Computed values

Li2NbBiO6 (space group R3) was studied in DFT (PBE) (remark: doubtful: it includes the strain energy of another functional's geometry), where its formation enthalpy equals -1.8 eV per atom.
Sn7Ge2Si7 (space group P3m1) was studied in PET-MAD-S 1.6 (machine-learned potential), where its formation enthalpy equals 0.2 eV per atom.
Ti4NiCu3Al4 (space group Pm) was studied in DFT (PBE), where its formation enthalpy equals -0.3 eV per atom.
Within DFT (PBE), InGaAs2 (space group Cm) is found to have a formation enthalpy of -0.3 eV per atom.
Within PBE+D2, Ti2N2ClBr (space group Pmm2) (remark: doubtful: it includes the strain energy of another functional's geometry) is found to have a formation enthalpy of -1.6 eV per atom.
TiTaNb2N4 (space group P3m1) was studied in DFT (PBEsol), where its formation enthalpy equals -1.4 eV per atom.
Within DFT (PBE), Pt3Fe2Ni5 (space group P4/mmm) is found to have a formation enthalpy of 0.0 eV per atom.
RuCoNi2 (space group P-6m2) was studied in PET-OMat-S (machine-learned potential), where its formation enthalpy equals 0.1 eV per atom.
Within MACE-MPA-0 (machine-learned potential), HgZnSTe (space group R3m) is found to have a formation enthalpy of -0.3 eV per atom.
LaYAl2O6 (space group P4/mmm) was studied in SevenNet-l3i5 (machine-learned potential), where its formation enthalpy equals -3.2 eV per atom.
CaBe2Ge2 (space group P4/nmm) was studied in r2SCAN+D3(BJ) (remark: doubtful: it includes the strain energy of another functional's geometry), where its formation enthalpy equals -0.3 eV per atom.
zirconium titanate (space group P-4m2) was studied in LAK (remark: doubtful: it includes the strain energy of another functional's geometry), where its formation enthalpy equals -3.5 eV per atom. Measurements on ZrTiO4 (Pbcn) find a formation enthalpy of -2024.1 kJ/mol (298 K).
Within DFT (PBE), ScAlP2 (space group P3m1) is found to have a formation enthalpy of -0.8 eV per atom.
Within DFT (PBEsol), CoCu (space group P-6m2) is found to have a formation enthalpy of 0.2 eV per atom.
Sn3SSe2 (space group Immm) was studied in TPSS (remark: doubtful: it includes the strain energy of another functional's geometry), where its formation enthalpy equals -0.5 eV per atom.
SrPbAsI (space group Pmm2) was studied in PBE+D3, where its formation enthalpy equals -0.7 eV per atom.